DFT results

amorphous Si50Na35Li15 oxide; r²SCAN+rVV10 (remark: a learned potential made the glass); clamped-ion relative permittivity: 2.25; static dielectric constant ε$_{0}$: 6.36
glassy 75SnO$_{2}$–25Al$_{2}$O$_{3}$ (mol%); r²SCAN+rVV10 (remark: a learned potential made the glass); clamped-ion relative permittivity: 3.77; static dielectric constant ε$_{0}$: 12.3
glassy Si$_{0.78}$Y$_{0.22}$O$_{0.374}$N$_{1.011}$; r²SCAN+rVV10 (remark: a learned potential made the glass); clamped-ion relative permittivity: 4.06; static dielectric constant ε$_{0}$: 11.3
glassy 45TiO$_{2}$–36.7BaO–18.3Nb$_{2}$O$_{5}$ (mol%); r²SCAN+rVV10 (remark: a learned potential made the glass); clamped-ion relative permittivity: 4.03; static dielectric constant ε$_{0}$: 18.9
amorphous In84Si10Sn6 oxide; r²SCAN+rVV10 (remark: a learned potential made the glass); clamped-ion relative permittivity: 4.19; static dielectric constant ε$_{0}$: 15.2
glassy 64.9HfO$_{2}$–13.5Y$_{2}$O$_{3}$–11.5Al$_{2}$O$_{3}$–10.1La$_{2}$O$_{3}$ (mol%); r²SCAN+rVV10 (remark: a learned potential made the glass); clamped-ion relative permittivity: 4.05; static dielectric constant ε$_{0}$: 20.5
glassy 78.8ZnO–15.2In$_{2}$O$_{3}$–6.1Al$_{2}$O$_{3}$ (mol%); r²SCAN+rVV10 (remark: a learned potential made the glass); clamped-ion relative permittivity: 4.20; static dielectric constant ε$_{0}$: 13.5
amorphous Sb20Ge14Se50S16; r²SCAN+rVV10 (remark: a learned potential made the glass); clamped-ion relative permittivity: 7.99; static dielectric constant ε$_{0}$: 15.3
glassy 45.4ZnO–30.9SiO$_{2}$–20.6WO$_{3}$–3.1In$_{2}$O$_{3}$ (mol%); r²SCAN+rVV10 (remark: a learned potential made the glass); clamped-ion relative permittivity: 3.20; static dielectric constant ε$_{0}$: 9.84
glassy 29In$_{2}$O$_{3}$–41.3ZnO–29.7GeO$_{2}$ (mol%); r²SCAN+rVV10 (remark: a learned potential made the glass); clamped-ion relative permittivity: 4.00; static dielectric constant ε$_{0}$: 13.1
amorphous Ta71Bi29 oxide; r²SCAN+rVV10 (remark: a learned potential made the glass); clamped-ion relative permittivity: 4.61; static dielectric constant ε$_{0}$: 26.2
glassy 80TeO$_{2}$–15Li$_{2}$O–5Nb$_{2}$O$_{5}$ (mol%); r²SCAN+rVV10 (remark: a learned potential made the glass); clamped-ion relative permittivity: 4.23; static dielectric constant ε$_{0}$: 22.4
amorphous Ta60Zr32Ba8 oxide; r²SCAN+rVV10 (remark: a learned potential made the glass); clamped-ion relative permittivity: 4.45; static dielectric constant ε$_{0}$: 21.0
amorphous B34Y30Si19Al17 oxynitride with 5% N; r²SCAN+rVV10 (remark: a learned potential made the glass); clamped-ion relative permittivity: 3.00; static dielectric constant ε$_{0}$: 9.40
glassy 61.3ZrO$_{2}$–22.7Bi$_{2}$O$_{3}$–16TiO$_{2}$ (mol%); r²SCAN+rVV10 (remark: a learned potential made the glass); clamped-ion relative permittivity: 4.95; static dielectric constant ε$_{0}$: 28.6
amorphous Y79Al21 oxynitride with 7% N; r²SCAN+rVV10 (remark: a learned potential made the glass); clamped-ion relative permittivity: 3.91; static dielectric constant ε$_{0}$: 17.7
glassy Hf$_{0.91}$Sc$_{0.09}$O$_{1.212}$N$_{0.495}$; r²SCAN+rVV10 (remark: a learned potential made the glass); clamped-ion relative permittivity: 5.32; static dielectric constant ε$_{0}$: 22.5
amorphous Si76Al24 oxynitride with 57% N; r²SCAN+rVV10 (remark: a learned potential made the glass); clamped-ion relative permittivity: 3.36; static dielectric constant ε$_{0}$: 7.35
glassy 15.6Nb$_{2}$O$_{5}$–84.4TeO$_{2}$ (mol%); r²SCAN+rVV10 (remark: a learned potential made the glass); clamped-ion relative permittivity: 4.72; static dielectric constant ε$_{0}$: 28.8
glassy As$_{45}$Se$_{38}$S$_{17}$; r²SCAN+rVV10 (remark: a learned potential made the glass); clamped-ion relative permittivity: 7.98; static dielectric constant ε$_{0}$: 10.7
glassy 38.8Ta$_{2}$O$_{5}$–45TiO$_{2}$–16.3Al$_{2}$O$_{3}$ (mol%); r²SCAN+rVV10 (remark: a learned potential made the glass); clamped-ion relative permittivity: 4.24; static dielectric constant ε$_{0}$: 18.0
glassy 62.7Bi$_{2}$O$_{3}$–19.1Al$_{2}$O$_{3}$–18.2SiO$_{2}$ (mol%); r²SCAN+rVV10 (remark: a learned potential made the glass); clamped-ion relative permittivity: 4.53; static dielectric constant ε$_{0}$: 21.3
glassy Hf$_{0.39}$Zr$_{0.36}$La$_{0.25}$O$_{0.938}$N$_{0.625}$; r²SCAN+rVV10 (remark: a learned potential made the glass); clamped-ion relative permittivity: 5.63; static dielectric constant ε$_{0}$: 27.1
glassy 60La$_{2}$O$_{3}$–40HfO$_{2}$ (mol%); r²SCAN+rVV10 (remark: a learned potential made the glass); clamped-ion relative permittivity: 4.29; static dielectric constant ε$_{0}$: 25.8
glassy Si$_{73}$H$_{27}$ (ρ = 2.090 g/cm³); r²SCAN+rVV10 (remark: a learned potential made the glass); clamped-ion relative permittivity: 12.6; static dielectric constant ε$_{0}$: 14.0
glassy 66.7SiO$_{2}$–20P$_{2}$O$_{5}$–13.3K$_{2}$O (mol%); r²SCAN+rVV10 (remark: a learned potential made the glass); clamped-ion relative permittivity: 2.20; static dielectric constant ε$_{0}$: 5.27
glassy 81.8La$_{2}$O$_{3}$–18.2ZrO$_{2}$ (mol%); r²SCAN+rVV10 (remark: a learned potential made the glass); clamped-ion relative permittivity: 4.27; static dielectric constant ε$_{0}$: 26.2
amorphous Zn80Si20 oxide; r²SCAN+rVV10 (remark: a learned potential made the glass); clamped-ion relative permittivity: 3.56; static dielectric constant ε$_{0}$: 11.1
amorphous Si76Al24 oxynitride with 5% N; r²SCAN+rVV10 (remark: a learned potential made the glass); clamped-ion relative permittivity: 2.32; static dielectric constant ε$_{0}$: 4.68
glassy 81.7SnO$_{2}$–14.2In$_{2}$O$_{3}$–4.1Al$_{2}$O$_{3}$ (mol%); r²SCAN+rVV10 (remark: a learned potential made the glass); clamped-ion relative permittivity: 4.24; static dielectric constant ε$_{0}$: 14.1
amorphous Si64Mg27Ca9 oxynitride with 23% N; r²SCAN+rVV10 (remark: a learned potential made the glass); clamped-ion relative permittivity: 2.84; static dielectric constant ε$_{0}$: 7.63
glassy 69.3SiO$_{2}$–19.6Y$_{2}$O$_{3}$–11.1La$_{2}$O$_{3}$ (mol%); r²SCAN+rVV10 (remark: a learned potential made the glass); clamped-ion relative permittivity: 3.06; static dielectric constant ε$_{0}$: 11.6